Calculated properties

rhombohedral ordered TlO3Br0.5Cl0.5 (R3m, No. 160) by HSE12 (remark: doubtful: it includes the strain energy of another functional's geometry) → mixing enthalpy with respect to R3m TlO3Cl and R3m TlO3Br 3.228 meV atom⁻¹